Simulation summary

Task: estimate the r2SCAN meta-GGA result for Zn substituting for In (next to 1 P and 3 S) in In5P3S3 (Pm) (1 in 15).
Answer: cell parameter a 4.062 Å, unit-cell parameter b 12.22 Å, c 5.861 Å, average nearest-neighbor distance at the 4-coordinate dopant site 2.379 Å and lattice volume change on a per-atom basis -1.210 %

Task: estimate the r2SCAN meta-GGA result for cadmium replacing aluminum (site 3 of 3) in NbIr4Al5 (P4/mmm) (on 1 of 20 sublattice sites).
Answer: cell parameter a 2.974 Å, c 16.08 Å, average nearest-neighbor distance at the 8-coordinate dopant site 2.686 Å and lattice volume change on a per-atom basis 1.205 %

Q: What does GLLB-SC give for a sheet of ZrTeS4 (C2/m) (2 layers)?
A: The calculated direct band gap is 2.035 eV.

Q: What does r2SCAN meta-GGA give for gallium replacing arsenic (9-fold site) in HfMoAs (P31m) (on 1 of 9 sublattice sites)?
A: The cell parameter a is 7.110 Å, the c is 3.464 Å, the average nearest-neighbor distance at the 9-coordinate dopant site is 2.763 Å and the lattice volume change on a per-atom basis is 0.338 %.

Q: What does r2SCAN meta-GGA give for chlorine replacing oxygen (next to 4 Ba and 2 La) in Ba3LaO4 (P-1) (on 1 of 16 sublattice sites)?
A: The electronic DOS in a window of about ±0.4 eV centered on the Fermi energy is 0.274 states/eV per atom.

Task: estimate the HSE06 hybrid DFT result for the (0 0 1) surface of In2SnO5 (Cmcm) (5.2 Å thick film).
Answer: calculated bandgap 2.2 eV

Q: What does r2SCAN+SOC give for the (1 1 0) surface of Mg4AgGa5 (P4/mmm) (8.5 Å thick film)?
A: The WF is 3.9 eV.

Task: estimate the GGA-PBEsol result for ordered Cu2ZnSn0.5Ge0.5Se4 (Amm2).
Answer: ΔHf -0.3 eV per atom

Task: estimate the GGA-PBEsol result for nickel replacing palladium (next to 4 La and 8 Pd) in LaPd6Bi (P4/mmm) (on 1 of 24 sublattice sites).
Answer: substitutional energy 1.0 eV

Task: estimate the r2SCAN meta-GGA result for titanium replacing scandium in Lu2ScAlO6 (C2/m) (on 1 of 4 sublattice sites).
Answer: substitutional energy 1.7 eV

Task: estimate the DFT-LDA result for ordered Rb0.5K0.5Au (Amm2) (remark: doubtful: the gap is so narrow that the bands may be crossed or inverted).
Answer: calculated bandgap 0.0 eV

Task: estimate the r2SCAN+rVV10 result for palladium replacing nickel (next to 3 Cr and 9 Ni) in CrNi5 (P-62m) (on 1 of 30 sublattice sites) (remark: doubtful: it includes the strain energy of another functional's geometry).
Answer: substitutional energy 0.2 eV

Task: estimate the HSEsol result for V2Ti2O7 (P-1) (remark: doubtful: the run may have ended in a false, metastable or unconverged electronic or spin state).
Answer: maximum site-projected spin moment 1.960 μB

Q: What does r2SCAN meta-GGA give for Fe3Sn2Ge (P6/mmm) (remark: not the ground state)?
A: The cell parameter a is 5.117 Å and the c is 4.576 Å.

Q: What does AM05 give for the (001) surface of KAuS3 (C2/c) (3.4 Å film)?
A: The E_vac − E_CBM is 2.3 eV.

Task: estimate the GGA-PBEsol result for a neutral potassium interstitial in K3CuC4N4 (R3c) (48-atom supercell).
Answer: largest atomic shift in the host crystal 0.822 Å

Q: What does HSE06 hybrid DFT give for YCuHf2N4 (Cmcm)?
A: The calculated density is 9.778 g cm⁻³, the mean distance to the closest neighbouring atom is 2.086 Å, the cell parameter a is 3.236 Å, the unit-cell parameter b is 10.70 Å, the c is 11.10 Å and the average distance from Y to its 2 nearest neighbors is 2.280 Å.

Q: What does GGA-PBEsol give for a neutral interstitial boron atom in RuIr6Ga (P4/mmm) (relative to the pure elements, supercell of 32 atoms)?
A: The energy of formation is 0.4 eV.

Q: What does r2SCAN+rVV10 give for SnMoS2Se2 (P1)?
A: The cell parameter a is 3.396 Å, the unit-cell parameter b is 6.474 Å and the c is 12.62 Å.

Q: What does HSE06 hybrid DFT give for carbon replacing nitrogen (next to 3 Sc and 3 Y) in YSc4InN6 (P-3m1) (on 1 of 18 sublattice sites) (remark: doubtful: the run may have ended in a false, metastable or unconverged electronic or spin state)?
A: The calculated width of the largest electronic gap close to EF is 0.868 eV and the calculated E_gap (HOMO-LUMO) is 0.000 eV.

Q: What does r2SCAN meta-GGA give for LaTi3O7 (P21/m) (remark: doubtful: the average over energy may be far from the value at the Fermi level itself, and can even change the other way)?
A: The electronic DOS in a window of about ±0.4 eV centered on the Fermi energy is 0.268 states/eV per atom.

Q: What does DFT-LDA give for a sheet of LiScI4 (C2/m) (layer count 1)?
A: The E_vac − E_CBM is 4.9 eV.

Q: What does HISS+SOC give for the (1 0 0) surface of Sc2Ga3AlN6 (C2/m) (9.1 Å thick film) (remark: doubtful: it includes the strain energy of another functional's geometry)?
A: The surface energy σ is 2.4 J/m².

Task: estimate the HSE06+D3(BJ) result for S substituting for Se (site 4 of 4) in InGa3Se4 (P63mc) (1 in 24).
Answer: calculated width of the largest electronic gap close to EF 1.537 eV and calculated E_gap (HOMO-LUMO) 1.537 eV